We ran B3LYP-D4/C-PCM on the first transition state in the aqueous oxidation of the Si-C bond of Si(OH)2F-CH2SiH3 (a cluster model of SiC or SiCO) by H2O2 with F⁻ (3 further explicit waters, etchant at 1 mol/L, its parts already together, multistep oxidation; at this point: Si-O forms and H transfer) and found that its d(Si–C) for the bond to the leaving group is 1.852 Å, its magnitude of the imaginary vibrational frequency is 93 cm⁻¹, its bond-forming Si–O distance is 2.239 Å and its angle of the bond being formed to the leaving-group bond is 82 deg. We ran ωB97X-D3(BJ) on the activated complex through which SiHCl(CH3)2 and SiH4 exchange ligands in the gas phase to form SiH2ClCH3 and SiH3CH3 (singlet reaction channel) and found that its r(Si–C) for the bond being formed is 2.06 Å and its MBO(Si···C) for the bond being formed is 0.64. When the transition state of the gas-phase ligand exchange Al(CH3)2Cl + Si(CH3)3(N(CH3)2) → Al(N(CH3)2)(CH3)Cl + Si(CH3)4 (singlet reaction channel) is calculated with ωB97X-D3(BJ), the r(Si–C) for the bond being formed is 2.25 Å and the MBO(Si···C) for the bond being formed is 0.54. We ran ωB97X-D3(BJ) on the transition state of the gas-phase ligand exchange SiH(CH3)3 + Si(CH3)3(N(CH3)2) → SiH(CH3)2(N(CH3)2) + Si(CH3)4 (singlet reaction channel) and found that its breaking Si–C bond length is 2.43 Å, its Mayer bond order of the breaking Si–C bond is 0.37, its breaking Si–N bond length is 1.90 Å, its Mayer bond order of the breaking Si–N bond is 0.67, its r(Si–N) for the bond being formed is 1.87 Å and its MBO(Si···N) for the bond being formed is 0.75. When the intermediate in the aqueous cleavage of the Si-C bond of Si(OH)2-CH2 in the ring Si(OH)2CH2(SiH2CH2) (a cluster model of SiC or SiCO) by HF (3 further explicit waters, etchant at 1 mol/L, associative path; at this point: adduct) is calculated with B3LYP-D4/C-PCM, the d(Si–C) for the bond to the leaving group is 1.997 Å, the length of the new Si-F bond is 1.781 Å and the ∠(new bond, bond to LG) is 178 deg. We ran ωB97X-D3(BJ) on the transition state of the gas-phase reaction Hf(MeCp)2(CH3)2 + Si(NH2)4 → Hf(MeCp)(CH3)2(NH2) + Si(NH2)3(cyclo[C(CH3)CHCHCHCH]) (singlet path; second reactant: a molecular model of an amino group; surface modeled: silicon nitride) (remark: another of the model's groups binds in the highest saddle, which may lie too low) and found that its r(Si–C) for the bond being formed is 2.55 Å and its MBO(Si···C) for the bond being formed is 0.36. We ran B3LYP-D4/C-PCM on the first transition state in the aqueous cleavage of the Si-C bond of Si(OH)2F-CH3 (a cluster model of a low-k organosilicate) by two HF (3 further explicit waters, etchant at 1 mol/L, its parts already together, associative path; at this point: Si-F forms) and found that its d(Si–C) for the bond to the leaving group is 1.848 Å, its magnitude of the imaginary vibrational frequency is 145 cm⁻¹, its bond-forming Si–F distance is 2.261 Å and its angle of the bond being formed to the leaving-group bond is 83 deg. When the transition state in the aqueous cleavage of the Si-C bond of Si(OH)3-CH3 (a cluster model of a low-k organosilicate) by water (4 further explicit waters, in pure water, direct path with no adduct; at this point: Si-O forms, Si-C breaks and 2 H transfers) is calculated with B3LYP-D4/C-PCM, the d(Si–C) for the bond to the leaving group is 2.508 Å, the magnitude of the imaginary vibrational frequency is 1123 cm⁻¹, the bond-forming Si–O distance is 1.705 Å and the angle of the bond being formed to the leaving-group bond is 173 deg. When the third transition state in the aqueous cleavage of the Si-C bond of SiF3-CH3 (a cluster model of a low-k organosilicate) by F⁻ (6 further explicit waters, etchant at 1 mol/L, associative path; at this point: Si-C breaks and H transfer) is calculated with B3LYP-D4/C-PCM, the d(Si–C) for the bond to the leaving group is 2.141 Å and the magnitude of the imaginary vibrational frequency is 1505 cm⁻¹. When the second transition state in the aqueous cleavage of the Si-C bond of Si(OH)-CH2 at a corner of the cage Si4(CH2)6, whose other corners bear H (a cluster model of SiC) by OH⁻ (3 further explicit waters, etchant at 1 mol/L, associative path; at this point: Si-C breaks and H transfer) is calculated with B3LYP-D4/C-PCM, the d(Si–C) for the bond to the leaving group is 2.833 Å and the magnitude of the imaginary vibrational frequency is 238 cm⁻¹. We ran ωB97X-D3(BJ) on the product complex of the gas-phase reaction Hf(MeCp)2(CH3)2 + SiH(NH2)3 → HfH(MeCp)(CH3)2 + Si(NH2)3(cyclo[C(CH3)CHCHCHCH]) (singlet; second reactant: a molecular model of a hydride on nitride; surface modeled: silicon nitride) and found that its distance between the Si and C atoms that become bonded in the reaction is 1.90 Å and its Mayer bond order of the Si–C bond formed in the reaction is 0.91. We ran ωB97X-D3(BJ) on the reactant complex of the gas-phase reaction HfCp2Cl2 + Si(NH2)4 → Hf(NH2)CpCl2 + Si(NH2)3(cyclo[CHCHCHCHCH]) (singlet; second reactant: a molecular model of an amino group; surface modeled: silicon nitride) and found that its distance between the Si and C atoms that become bonded in the reaction is 3.66 Å and its Mayer bond order of the Si–C bond formed in the reaction is 0.00.